DFT results

HSE06 (partly with r²SCAN force constants) + T-matrix and Boltzmann transport gives Sn_Zn in ZnTe (neutral, off-site Sn, vacancy–interstitial-like, defect concentration 1×10²⁰ cm⁻³, 300 K, RTA) (remark: the same calculation in r2SCAN missed its lab check) a 50% accumulation frequency of the lattice thermal conductivity of 0.86 THz and a phonon mean free path at 50% cumulative thermal conductivity of 220 nm. PBEsol (partly with r²SCAN force constants) + T-matrix and Boltzmann transport predicts that a vacant O lattice site in baddeleyite (ZrO2) (1E20/cm3 uncharged defects at 4-coordinated O sites, 300 K, relaxation-time approx.) (remark: the same calculation in r2SCAN missed its lab check; the host's anharmonic force constants fit less well than usual; a lower structure may have been missed; this charge state may not be the stable one) has a 50% accumulation frequency of the lattice thermal conductivity of 2.8 THz and a phonon mean free path at 50% cumulative thermal conductivity of 26 nm. PBEsol (partly with r²SCAN force constants) + T-matrix and Boltzmann transport gives Au_i in InP (defect charge +1, conc. 1E20 cm-3, temp. 300 K, relaxation-time approx., w/o free-carrier scattering) (remark: the same calculation in r2SCAN missed its lab check on dopants that give free carriers; the defect's scattering is probably a little low; rough, as an atom is too loosely held to be harmonic) a 50% accumulation frequency of the lattice thermal conductivity of 0.84 THz and a phonon mean free path at 50% cumulative thermal conductivity of 160 nm. r²SCAN + T-matrix and Boltzmann transport predicts that Sb_Zn in ZnO (defect charge +2, spin moment 1 μ_B, 1×10²⁰ defects per cm³, 300 K, BTE-RTA, phonon-electron scattering not included) (remark: this method missed its lab check on dopants that give free carriers; the defect's scattering is probably a little low; leaves out scattering by the defect's spin or reorientation) has a 50% accumulation frequency of the lattice thermal conductivity of 3.0 THz and a phonon mean free path at 50% cumulative thermal conductivity of 21 nm.